Relaxed structures from a DFT study of an O vacancy near the interface of amorphous Al2O3 on monolayer WSe2

They can include metastable forms and reference structures, such as a clean host or a free molecule. Learned potentials proposed many of the starting structures, and made any amorphous part.

A periodic cell (Al64H8O99Se32W16), relaxed in r2SCAN+rVV10:
219
Lattice="13.1978 0 0 0 11.4296 0 0 0 19.3007" pbc="T T T"
Se 0.828 1.111 1.547
Se 4.109 1.123 1.503
Se 7.423 1.126 1.498
Se 10.72 1.12 1.542
Se 2.457 3.968 1.518
Se 5.767 3.967 1.509
Se 9.063 3.981 1.539
Se 0.809 6.832 1.527
Se 4.118 6.811 1.485
Se 7.427 6.818 1.494
Se 10.719 6.842 1.535
Se 2.458 9.694 1.496
Se 5.765 9.692 1.473
Se 9.074 9.692 1.498
Se 12.362 9.701 1.518
Se 12.357 4.005 1.581
W 4.121 8.725 3.138
W 7.409 8.733 3.145
W 2.478 0.164 3.183
W 5.766 0.166 3.155
W 9.056 0.163 3.176
W 12.37 0.164 3.203
W 0.825 3.022 3.212
W 4.114 3.023 3.182
W 7.413 3.019 3.185
W 10.704 3.023 3.212
W 2.478 5.873 3.175
W 5.771 5.877 3.167
W 9.065 5.885 3.194
W 12.358 5.898 3.217
W 0.817 8.746 3.177
W 10.714 8.744 3.188
Se 4.13 1.114 4.844
Se 7.403 1.109 4.844
Se 5.763 3.978 4.848
Se 0.836 6.84 4.839
Se 4.128 6.833 4.825
Se 7.404 6.847 4.838
Se 2.493 9.674 4.819
Se 5.755 9.686 4.804
Se 9.036 9.682 4.823
Se 0.829 1.109 4.864
Se 10.699 1.104 4.864
Se 2.477 3.977 4.867
Se 9.047 3.973 4.866
Se 12.363 3.978 4.883
Se 10.702 6.85 4.874
Se 12.367 9.689 4.86
H 1.394 7.409 7.069
H 1.834 10.753 7.114
H 9.569 6.134 7.398
O 12.347 0.453 7.72
H 7.459 8.395 7.732
O 6.965 9.232 7.772
O 1.413 2.112 7.916
O 9.466 5.33 7.915
O 9.703 10.147 7.867
O 1.518 10.333 7.92
O 1.329 7.467 8.037
Al 10.63 0.277 8.142
O 6.847 6.014 8.077
O 4.228 7.378 8.152
O 6.576 0.329 8.311
O 9.098 1.028 8.272
O 11.671 3.131 8.322
O 7.104 3.265 8.309
O 4.274 1.761 8.428
O 4.392 4.532 8.443
O 12.035 5.893 8.395
Al 8.003 10.776 8.402
Al 12.982 2.063 8.451
Al 5.347 8.797 8.521
O 12.117 8.843 8.456
Al 13.021 10.435 8.634
Al 5.398 3.107 8.663
O 4.227 10.133 8.723
Al 10.911 4.624 8.836
Al 7.939 4.867 8.765
Al 5.334 6.11 8.826
Al 12.878 7.268 8.8
Al 5.046 0.263 9.064
Al 2.597 1.846 9.095
Al 2.737 7.18 9.086
Al 8.295 2.256 9.162
Al 10.551 9.327 9.183
Al 2.466 10.104 9.51
O 9.376 3.61 9.556
O 11.351 10.933 9.712
O 2.296 5.673 9.872
O 6.002 7.941 9.865
O 9.636 8.143 10.029
O 2.709 0.342 10.071
Al 3.603 4.43 10.118
O 0.721 9.999 10.105
O 8.238 10.434 10.149
O 13.169 1.66 10.237
O 2.847 8.449 10.332
O 2.474 3.04 10.438
O 5.289 3.242 10.497
O 4.837 5.752 10.544
O 0.181 7.321 10.529
O 7.598 4.892 10.574
O 7.706 1.675 10.699
O 10.582 5.5 10.702
O 5.109 0.51 10.807
Al 11.952 0.673 11.148
Al 1.058 5.883 11.153
O 0.095 4.404 11.313
Al 9.213 4.368 11.26
Al 8.487 8.988 11.264
Al 8.604 0.259 11.449
Al 10.573 7.212 11.399
Al 13.164 9.111 11.423
Al 0.928 2.696 11.545
Al 6.022 4.663 11.491
Al 5.728 7.703 11.519
O 10.252 0.998 11.583
Al 6.1 1.772 11.594
Al 3.501 0.491 11.719
O 11.451 8.778 11.695
Al 2.813 8.106 12.139
O 10.478 3.479 12.184
Al 11.737 4.717 12.177
O 6.837 8.968 12.167
O 9.046 7.554 12.288
O 12.579 10.778 12.293
O 6.454 6.27 12.364
O 9.207 10.195 12.368
O 2.154 6.332 12.495
O 3.513 10.277 12.46
O 1.816 1.031 12.557
O 12.532 1.813 12.649
O 1.217 8.776 12.646
O 7.001 0.378 12.682
O 6.569 3.264 12.658
O 11.636 6.448 12.698
O 4.438 7.71 12.714
O 4.286 1.825 12.833
O 4.52 4.735 13.01
Al 10.852 10.005 13.049
O 1.846 3.511 13.09
O 8.687 5.035 13.05
Al 10.592 1.928 13.181
Al 7.972 6.62 13.219
Al 6.713 10.159 13.449
Al 0.268 0.504 13.511
O 8.734 2.201 13.637
O 12.285 4.293 13.827
Al 2.83 5.145 13.791
Al 5.27 6.368 13.786
Al 2.728 1.955 13.913
Al 5.206 3.186 13.919
O 10.772 0.096 14.036
Al 7.981 3.773 14.015
Al 3.694 10.306 14.178
Al 7.673 1.006 14.315
Al 11.704 7.062 14.318
Al 0.575 3.646 14.407
O 10.896 8.696 14.376
Al 1.022 8.953 14.362
O 6.946 7.136 14.581
O 5.359 9.986 14.663
O 7.812 10.702 14.716
O 0.395 10.559 14.758
O 3.205 0.42 14.918
O 6.177 1.811 14.925
O 0.927 1.911 14.869
O 6.46 4.373 14.883
O 3.946 6.197 14.922
O 2.707 9.014 14.93
O 10.919 2.335 14.987
O 3.668 3.196 14.969
O 0.081 7.616 15.029
O 1.538 5.011 15.086
Al 11.224 4.053 15.264
O 10.947 5.878 15.416
Al 10.582 0.647 15.701
O 9.145 4.117 15.688
O 8.713 1.171 16.081
Al 10.391 8.932 16.098
O 12.804 3.681 16.205
Al 7.259 7.481 16.347
O 9.188 7.641 16.321
Al 5.599 9.941 16.49
O 9.809 10.508 16.537
Al 8.077 10.777 16.469
O 12.164 0.572 16.553
Al 9.486 5.87 16.566
Al 4.439 6.543 16.619
Al 0.081 10.607 16.589
Al 3.107 0.437 16.693
Al 5.959 1.663 16.678
Al 0.272 1.916 16.666
Al 3.548 3.445 16.738
Al 6.486 4.61 16.656
Al 0.886 4.881 16.743
Al 8.795 2.761 16.837
Al 2.819 8.829 16.75
O 7.162 9.19 16.842
Al 0.021 7.803 16.861
O 11.95 9.03 16.926
O 6.444 0.037 17.035
O 7.676 5.836 17.044
O 3.898 10.252 17.046
O 1.406 0.499 17.12
O 4.75 4.731 17.112
O 1.147 9.2 17.088
O 4.226 1.799 17.16
O 7.034 2.995 17.257
O 1.918 3.549 17.328
O 3.067 7.267 17.362
O 0.136 6.227 17.51
O 10.079 2.745 18.003
O 10.369 5.358 18.006
H 11.298 5.638 18.02
H 10.261 3.7 18.221
H 11.681 2.298 18.259
O 12.68 2.22 18.368
H 12.956 2.999 18.877

A periodic cell (Al64H8O99Se32W16, charge +1, net moment 1 μB), relaxed in r2SCAN+rVV10:
219
Lattice="13.1978 0 0 0 11.4296 0 0 0 19.3007" pbc="T T T"
Se 4.112 1.057 1.519
Se 7.427 1.061 1.516
Se 2.46 3.901 1.537
Se 5.77 3.9 1.529
Se 4.122 6.742 1.505
Se 7.432 6.75 1.513
Se 2.46 9.627 1.512
Se 5.768 9.625 1.489
Se 9.078 9.627 1.516
Se 12.365 9.636 1.538
Se 0.829 1.045 1.565
Se 10.724 1.056 1.562
Se 9.067 3.916 1.562
Se 12.358 3.941 1.604
Se 0.812 6.766 1.55
Se 10.723 6.78 1.563
W 2.481 0.098 3.198
W 5.769 0.1 3.171
W 9.059 0.097 3.194
W 12.374 0.098 3.222
W 0.829 2.956 3.231
W 4.116 2.956 3.199
W 7.416 2.952 3.205
W 10.707 2.958 3.235
W 2.482 5.805 3.194
W 5.774 5.811 3.186
W 9.067 5.82 3.215
W 12.362 5.833 3.241
W 0.82 8.681 3.195
W 4.124 8.658 3.154
W 7.412 8.667 3.162
W 10.718 8.682 3.209
Se 4.132 6.767 4.842
Se 2.497 9.608 4.835
Se 5.755 9.619 4.817
Se 9.037 9.616 4.841
Se 0.835 1.043 4.881
Se 4.133 1.046 4.86
Se 7.404 1.041 4.862
Se 10.7 1.038 4.883
Se 2.481 3.91 4.886
Se 5.765 3.911 4.866
Se 9.049 3.908 4.887
Se 12.368 3.912 4.904
Se 0.842 6.775 4.856
Se 7.407 6.782 4.856
Se 10.705 6.788 4.894
Se 12.372 9.625 4.881
H 1.358 7.368 7.048
H 1.843 10.682 7.083
H 9.571 6.134 7.362
O 12.355 0.454 7.715
H 7.462 8.44 7.709
O 6.96 9.271 7.776
O 1.406 2.146 7.91
O 9.466 5.345 7.899
O 9.696 10.167 7.86
O 1.521 10.332 7.921
O 1.306 7.474 8.014
Al 10.631 0.298 8.121
O 6.841 6.036 8.073
O 4.22 7.398 8.137
O 6.581 0.374 8.329
O 9.099 1.045 8.272
O 11.647 3.113 8.303
O 7.104 3.291 8.301
O 4.268 1.781 8.419
Al 12.977 2.069 8.437
O 4.387 4.549 8.431
O 12.044 5.878 8.401
Al 8.002 10.806 8.397
Al 5.342 8.817 8.508
O 12.104 8.852 8.457
Al 5.397 3.124 8.639
Al 13.021 10.436 8.622
Al 7.938 4.891 8.748
O 4.228 10.153 8.727
Al 10.905 4.616 8.806
Al 5.323 6.13 8.811
Al 12.861 7.275 8.788
Al 5.041 0.285 9.058
Al 2.591 1.866 9.079
Al 8.29 2.274 9.149
Al 2.72 7.198 9.051
Al 10.539 9.348 9.174
O 9.374 3.63 9.547
Al 2.464 10.123 9.505
O 11.341 10.951 9.708
O 2.285 5.692 9.849
O 5.99 7.955 9.854
O 9.63 8.166 10.035
O 2.704 0.366 10.06
Al 3.588 4.45 10.092
O 0.715 10.022 10.104
O 13.16 1.678 10.232
O 8.236 10.457 10.15
O 2.833 8.455 10.313
O 2.471 3.058 10.433
O 5.301 3.256 10.482
O 4.827 5.762 10.537
O 0.165 7.338 10.521
O 7.603 4.923 10.567
O 7.717 1.704 10.703
O 10.577 5.524 10.71
O 5.106 0.536 10.804
Al 11.946 0.683 11.133
Al 1.035 5.889 11.117
Al 9.217 4.39 11.241
O 0.08 4.413 11.308
Al 8.48 9.009 11.258
Al 8.607 0.279 11.44
Al 10.564 7.234 11.401
Al 13.156 9.126 11.413
Al 0.915 2.708 11.527
Al 6.029 4.681 11.451
Al 5.708 7.725 11.504
O 10.252 1.009 11.592
Al 6.104 1.797 11.569
Al 3.495 0.522 11.702
O 11.442 8.798 11.701
Al 2.785 8.087 12.103
O 10.464 3.499 12.184
Al 11.724 4.739 12.172
O 6.821 8.98 12.162
O 9.035 7.579 12.296
O 12.573 10.796 12.293
O 6.429 6.284 12.361
O 9.185 10.213 12.383
O 3.511 10.311 12.439
O 2.129 6.33 12.472
O 1.807 1.052 12.551
O 1.216 8.787 12.638
O 7 0.405 12.686
O 12.526 1.833 12.653
O 6.555 3.293 12.653
O 11.631 6.468 12.702
O 4.411 7.72 12.7
O 4.273 1.855 12.833
O 4.485 4.753 13.022
Al 10.847 10.026 13.039
O 1.832 3.529 13.086
O 8.675 5.064 13.056
Al 10.594 1.95 13.175
Al 7.947 6.642 13.203
Al 6.717 10.185 13.428
Al 0.262 0.516 13.501
O 8.727 2.229 13.646
Al 5.22 6.368 13.743
O 12.268 4.315 13.83
Al 2.781 5.134 13.751
Al 2.712 1.969 13.906
Al 5.18 3.193 13.904
O 10.761 0.107 14.042
Al 7.938 3.785 13.963
Al 3.679 10.335 14.148
Al 7.673 1.026 14.314
Al 11.719 7.08 14.316
Al 0.552 3.649 14.399
O 10.915 8.719 14.374
Al 1.03 8.971 14.352
O 6.919 7.179 14.58
O 5.346 10.019 14.641
O 7.784 10.718 14.737
O 0.405 10.574 14.757
O 3.202 0.443 14.911
O 6.18 1.836 14.934
O 0.923 1.926 14.871
O 6.452 4.402 14.873
O 3.905 6.231 14.91
O 2.717 9.039 14.935
O 10.911 2.355 14.987
O 3.659 3.202 14.972
O 0.096 7.636 15.03
O 1.527 5.015 15.084
Al 11.212 4.074 15.268
O 10.979 5.912 15.448
Al 10.591 0.673 15.698
O 9.174 4.163 15.728
O 8.727 1.189 16.082
Al 10.441 8.974 16.087
O 12.791 3.686 16.211
Al 7.424 7.543 16.265
O 9.238 7.678 16.319
Al 5.609 10.108 16.432
O 12.166 0.579 16.547
Al 8.094 10.814 16.478
Al 6.521 4.633 16.635
Al 9.517 5.879 16.58
Al 4.351 6.412 16.59
O 9.808 10.515 16.553
Al 0.091 10.619 16.59
Al 3.105 0.475 16.682
Al 5.985 1.716 16.691
Al 0.264 1.92 16.665
Al 3.542 3.425 16.735
Al 0.869 4.868 16.739
Al 2.844 8.909 16.749
Al 8.831 2.78 16.839
O 7.05 9.175 16.807
Al 0.04 7.824 16.858
O 11.983 9.067 16.925
O 7.653 5.917 17.01
O 3.933 10.312 17.026
O 6.494 0.096 17.061
O 1.411 0.509 17.115
O 4.759 4.717 17.101
O 1.174 9.208 17.098
O 4.247 1.811 17.163
O 7.067 3.039 17.256
O 1.924 3.561 17.329
O 3.328 7.446 17.44
O 0.236 6.263 17.511
O 10.107 2.735 18.009
O 10.33 5.383 18.051
H 11.247 5.676 18.139
H 11.707 2.29 18.285
H 10.27 3.678 18.268
O 12.706 2.207 18.373
H 12.997 2.95 18.926

A periodic cell (Al64H8O99Se32W16, charge +2), relaxed in r2SCAN+rVV10:
219
Lattice="13.1978 0 0 0 11.4296 0 0 0 19.3007" pbc="T T T"
Se 0.662 0.859 1.644
Se 3.95 0.875 1.58
Se 7.269 0.887 1.594
Se 10.561 0.885 1.648
Se 2.29 3.719 1.598
Se 5.61 3.717 1.598
Se 0.627 6.585 1.623
Se 3.951 6.562 1.559
Se 7.271 6.571 1.589
Se 2.289 9.444 1.571
Se 5.608 9.45 1.556
Se 8.917 9.454 1.599
Se 12.192 9.46 1.618
Se 8.905 3.746 1.654
Se 12.185 3.762 1.691
Se 10.542 6.621 1.679
W 5.603 5.633 3.248
W 3.954 8.476 3.21
W 7.246 8.489 3.234
W 5.605 11.353 3.239
W 0.666 2.782 3.302
W 3.948 2.775 3.261
W 7.251 2.777 3.286
W 10.544 2.785 3.325
W 2.313 5.625 3.251
W 8.893 5.646 3.311
W 12.193 5.654 3.328
W 0.654 8.502 3.265
W 10.551 8.519 3.305
W 2.325 11.338 3.26
W 8.893 11.35 3.278
W 12.211 11.346 3.303
Se 0.687 0.867 4.936
Se 3.968 0.867 4.924
Se 7.234 0.864 4.937
Se 2.321 3.738 4.948
Se 5.59 3.735 4.933
Se 0.683 6.594 4.928
Se 3.958 6.588 4.899
Se 7.223 6.607 4.932
Se 2.34 9.419 4.899
Se 5.58 9.435 4.881
Se 8.86 9.437 4.923
Se 10.54 0.858 4.963
Se 8.881 3.734 4.98
Se 12.211 3.734 4.987
Se 10.539 6.618 4.98
Se 12.22 9.448 4.965
H 1.317 7.416 7.018
H 1.595 11.142 7.016
H 9.564 6.291 7.414
O 12.34 0.59 7.689
H 7.447 8.516 7.731
O 6.962 9.358 7.791
O 9.703 10.241 7.776
O 1.418 10.547 7.757
O 1.37 2.277 7.887
O 9.462 5.496 7.944
Al 10.619 0.382 7.987
O 1.296 7.607 7.974
O 4.214 7.5 8.108
O 9.104 1.132 8.152
O 7.113 3.425 8.247
O 6.841 6.161 8.187
O 6.628 0.484 8.297
O 4.275 1.954 8.317
O 11.634 3.243 8.331
Al 12.948 2.186 8.444
O 12.055 5.999 8.398
Al 5.304 8.942 8.444
O 12.124 8.944 8.444
Al 8.025 10.884 8.36
O 4.392 4.725 8.5
O 4.222 10.333 8.514
Al 5.405 3.294 8.592
Al 12.971 10.559 8.595
Al 10.913 4.752 8.814
Al 7.947 4.995 8.788
Al 12.889 7.373 8.805
Al 5.045 0.437 8.912
Al 5.324 6.308 8.916
Al 2.606 2.034 9.003
Al 8.302 2.359 9.025
Al 2.704 7.347 9.002
Al 10.541 9.443 9.094
Al 2.432 10.341 9.233
O 9.336 3.733 9.512
O 11.325 11.038 9.658
O 5.895 8.046 9.832
O 2.699 0.506 9.95
O 2.331 5.862 9.869
O 9.771 8.217 9.999
O 0.723 10.139 10.028
Al 3.577 4.558 10.132
O 2.854 8.77 10.078
O 8.353 10.472 10.103
O 13.127 1.763 10.233
O 2.483 3.146 10.425
O 5.376 3.309 10.42
O 0.244 7.411 10.543
O 7.826 1.74 10.574
O 5.09 0.652 10.667
O 7.609 5.023 10.657
O 10.637 5.518 10.695
O 4.808 5.832 10.679
Al 11.925 0.731 11.123
Al 9.243 4.429 11.212
Al 1.155 5.967 11.219
Al 8.59 9.02 11.214
Al 8.617 0.28 11.425
Al 6.241 1.779 11.396
O 0.136 4.491 11.353
Al 10.633 7.238 11.378
Al 13.186 9.195 11.351
Al 0.894 2.75 11.52
Al 6.029 4.673 11.489
Al 5.833 7.879 11.514
Al 3.506 0.708 11.586
O 10.248 1.009 11.666
O 11.519 8.776 11.804
Al 2.977 8.986 11.815
O 9.019 7.48 12.118
O 6.944 9.047 12.139
O 10.412 3.517 12.223
Al 11.743 4.721 12.186
O 12.587 10.827 12.246
O 4.288 7.994 12.337
O 9.237 10.167 12.43
O 3.646 10.514 12.389
O 7.082 0.461 12.492
O 1.793 0.997 12.504
O 2.393 6.015 12.543
O 1.358 8.882 12.498
O 6.588 3.215 12.571
O 6.255 6.408 12.55
O 12.523 1.865 12.672
O 11.65 6.441 12.712
O 4.224 1.835 12.828
O 4.446 4.5 12.81
Al 4.277 6.309 12.837
O 1.77 3.397 13.105
Al 10.904 10.025 13.091
Al 10.593 1.945 13.243
O 8.634 5.106 13.169
Al 7.916 6.7 13.173
Al 0.243 0.503 13.488
O 8.712 2.199 13.83
Al 5.177 3.093 13.833
Al 7.849 3.709 13.783
O 12.245 4.266 13.85
Al 7.173 9.586 13.815
Al 2.673 1.881 13.885
Al 2.789 4.774 13.881
O 10.888 0.11 14.099
Al 7.504 0.958 14.096
Al 3.994 10.468 14.12
Al 1.237 9.01 14.236
Al 11.888 7.12 14.276
Al 0.497 3.537 14.415
O 10.968 8.674 14.45
O 7.677 7.925 14.479
O 3.999 6.182 14.628
O 2.928 9.158 14.747
O 5.566 9.914 14.716
O 0.499 10.54 14.708
O 6.5 4.216 14.821
O 7.957 10.845 14.779
O 3.316 0.479 14.907
O 6.112 1.728 14.897
O 0.938 1.84 14.886
O 3.617 3.265 14.894
O 0.304 7.661 14.891
O 10.89 2.371 15.053
O 1.505 4.894 15.103
Al 11.275 4.06 15.342
O 11.376 5.975 15.539
Al 10.663 0.65 15.785
Al 4.857 6.45 16.123
O 9.488 4.39 16.228
Al 7.784 7.701 16.23
Al 10.641 8.931 16.191
O 12.821 3.609 16.253
O 8.977 1.188 16.474
Al 6.518 4.554 16.524
O 6.716 6.318 16.519
Al 3.159 9.007 16.519
Al 0.258 10.573 16.548
O 12.278 0.518 16.565
Al 5.699 9.922 16.592
O 9.92 10.425 16.565
Al 8.224 10.916 16.561
Al 3.214 0.542 16.687
Al 6.085 1.676 16.678
Al 0.353 1.859 16.725
Al 3.584 3.464 16.693
O 9.496 7.534 16.683
Al 0.307 7.775 16.727
Al 0.919 4.764 16.761
Al 10.215 5.926 16.846
O 4.583 8.039 16.767
O 4.754 4.792 16.919
O 12.249 9.024 16.909
O 7.305 9.226 16.885
O 1.487 9.088 16.957
O 4.035 10.457 17.039
O 6.557 0.063 17.086
O 1.517 0.456 17.112
O 4.347 1.899 17.123
Al 9.021 2.828 17.068
O 7.169 3.068 17.237
O 1.964 3.434 17.311
O 0.582 6.276 17.482
O 10.272 2.791 18.284
O 10.955 5.434 18.307
O 12.827 2.149 18.43
H 11.823 2.284 18.403
H 10.534 3.699 18.538
H 11.79 5.825 18.591
H 13.19 2.819 19.028

A periodic cell (Al64H8O99Se32W16, charge +2), relaxed in r2SCAN+rVV10:
219
Lattice="13.1978 0 0 0 11.4296 0 0 0 19.3007" pbc="T T T"
Se 4.041 0.92 1.518
Se 7.356 0.926 1.526
Se 2.382 3.763 1.533
Se 5.698 3.765 1.531
Se 4.048 6.609 1.505
Se 7.361 6.619 1.524
Se 2.386 9.491 1.516
Se 5.699 9.49 1.496
Se 9.006 9.496 1.533
Se 0.748 0.911 1.565
Se 10.649 0.925 1.574
Se 8.992 3.788 1.576
Se 12.278 3.813 1.615
Se 0.733 6.633 1.557
Se 10.646 6.661 1.596
Se 12.287 9.504 1.551
W 0.754 2.822 3.231
W 4.042 2.82 3.197
W 7.34 2.819 3.212
W 10.632 2.826 3.245
W 2.408 5.67 3.192
W 5.699 5.677 3.188
W 8.99 5.688 3.231
W 0.746 8.548 3.203
W 4.051 8.523 3.157
W 7.34 8.534 3.175
W 10.644 8.56 3.232
W 2.407 11.396 3.196
W 5.695 11.395 3.177
W 8.986 11.394 3.209
W 12.301 11.396 3.232
W 12.291 5.702 3.254
Se 4.055 6.63 4.844
Se 2.426 9.478 4.834
Se 5.678 9.484 4.827
Se 0.767 0.913 4.882
Se 4.056 0.913 4.861
Se 7.327 0.909 4.87
Se 10.63 0.907 4.896
Se 2.408 3.776 4.882
Se 5.686 3.776 4.868
Se 8.971 3.771 4.897
Se 12.298 3.779 4.907
Se 0.776 6.64 4.862
Se 7.326 6.648 4.866
Se 10.634 6.66 4.905
Se 8.959 9.486 4.861
Se 12.306 9.497 4.896
H 1.27 7.288 7.027
H 1.855 10.498 7.043
H 9.54 6.045 7.191
O 12.373 0.364 7.683
H 7.451 8.474 7.732
O 9.445 5.293 7.785
O 6.944 9.3 7.816
O 1.407 2.129 7.867
O 9.673 10.173 7.867
O 1.524 10.255 7.914
O 1.23 7.426 7.992
Al 10.635 0.304 8.084
O 11.581 2.939 8.116
O 6.839 6.099 8.106
O 4.198 7.417 8.127
O 6.588 0.422 8.343
O 9.107 1.058 8.28
O 7.127 3.331 8.299
O 4.269 1.806 8.402
Al 12.98 1.989 8.364
O 4.399 4.568 8.41
O 12.047 5.746 8.428
Al 7.997 10.837 8.416
Al 5.322 8.832 8.519
O 12.049 8.795 8.484
Al 5.412 3.141 8.616
Al 10.887 4.466 8.583
Al 13.012 10.357 8.592
Al 7.937 4.936 8.731
O 4.222 10.177 8.727
Al 5.305 6.162 8.821
Al 12.793 7.202 8.792
Al 5.038 0.309 9.043
Al 2.589 1.875 9.045
Al 2.676 7.213 9.005
Al 8.315 2.31 9.138
Al 10.5 9.362 9.196
O 9.432 3.674 9.522
Al 2.459 10.135 9.499
O 11.325 10.957 9.701
O 2.258 5.699 9.804
O 5.927 7.972 9.889
O 2.699 0.384 10.041
Al 3.564 4.465 10.046
O 9.605 8.203 10.11
O 0.7 10.036 10.097
O 13.131 1.711 10.187
O 8.239 10.496 10.176
O 2.808 8.457 10.288
O 2.453 3.073 10.397
O 5.324 3.265 10.46
O 4.798 5.755 10.537
O 0.131 7.337 10.512
O 7.621 4.939 10.563
O 7.754 1.754 10.703
O 5.112 0.563 10.791
O 10.555 5.628 10.841
Al 11.945 0.69 11.094
Al 1.017 5.894 11.081
Al 9.257 4.453 11.215
O 0.059 4.436 11.339
Al 8.483 9.061 11.307
Al 8.636 0.326 11.441
Al 6.022 4.717 11.42
Al 13.155 9.13 11.405
Al 6.123 1.823 11.522
Al 0.885 2.731 11.484
Al 10.552 7.293 11.5
O 10.277 1.045 11.602
Al 5.704 7.785 11.552
Al 3.501 0.551 11.677
O 11.445 8.846 11.735
Al 2.78 8.07 12.067
O 10.464 3.528 12.178
Al 11.695 4.811 12.197
O 6.818 9.032 12.191
O 12.584 10.836 12.29
O 2.142 6.339 12.405
O 6.412 6.317 12.388
O 9.033 7.661 12.411
O 9.191 10.274 12.419
O 3.547 10.356 12.425
O 1.82 1.062 12.531
O 12.555 1.881 12.633
O 6.548 3.31 12.62
O 1.235 8.806 12.622
O 7.022 0.471 12.699
O 4.391 7.738 12.735
O 4.276 1.892 12.825
O 11.692 6.537 12.774
O 4.491 4.77 13.038
Al 10.871 10.089 13.046
O 1.851 3.532 13.054
O 8.69 5.114 13.066
Al 10.648 2.003 13.18
Al 7.926 6.672 13.239
Al 6.743 10.255 13.438
Al 0.284 0.546 13.47
O 8.771 2.287 13.696
Al 2.762 5.156 13.681
Al 7.884 3.793 13.806
Al 5.185 6.382 13.789
Al 2.713 1.994 13.873
Al 5.17 3.2 13.881
O 12.209 4.312 13.864
O 10.784 0.182 14.041
Al 3.716 10.394 14.129
Al 7.695 1.081 14.331
Al 0.538 3.673 14.327
Al 1.092 9.038 14.332
Al 11.795 7.16 14.37
O 10.994 8.807 14.407
O 6.894 7.222 14.639
O 5.376 10.088 14.65
O 0.891 1.957 14.835
O 6.536 4.444 14.828
O 0.464 10.63 14.755
O 7.806 10.777 14.761
O 3.221 0.503 14.897
O 1.421 5.125 14.906
O 2.77 9.099 14.927
O 6.191 1.887 14.954
O 3.65 3.226 14.978
O 3.854 6.188 14.951
O 10.993 2.394 15.083
O 0.17 7.734 15.067
Al 11.226 4.143 15.342
O 11.12 5.999 15.547
Al 10.589 0.696 15.705
O 9.359 4.261 15.886
O 8.767 1.239 16.101
Al 10.543 9.072 16.111
Al 7.6 7.655 16.226
O 12.987 3.734 16.282
O 9.371 7.762 16.356
Al 5.641 10.186 16.436
O 12.157 0.537 16.541
Al 8.124 10.875 16.501
Al 0.118 1.896 16.567
Al 6.703 4.7 16.572
Al 0.921 5.105 16.604
O 9.829 10.565 16.576
Al 0.163 10.658 16.593
Al 3.135 0.569 16.661
Al 6.067 1.788 16.724
Al 3.775 3.544 16.704
Al 9.64 5.957 16.669
Al 3.779 6.068 16.71
Al 2.966 8.988 16.729
O 7.058 9.21 16.8
Al 8.942 2.824 16.869
Al 0.11 7.955 16.882
O 7.719 6.052 16.985
O 12.079 9.2 16.953
O 3.975 10.436 17.022
O 6.537 0.155 17.09
O 1.434 0.656 17.084
O 5.017 4.796 17.052
O 1.297 9.281 17.127
O 4.29 1.912 17.189
O 7.18 3.102 17.241
O 2.565 4.725 17.203
O 3.778 7.634 17.338
O 0.302 6.404 17.514
O 10.177 2.73 18.084
O 10.395 5.432 18.15
O 12.703 2.183 18.34
H 11.69 2.276 18.299
H 11.273 5.779 18.343
H 10.333 3.665 18.369
H 12.993 2.916 18.906
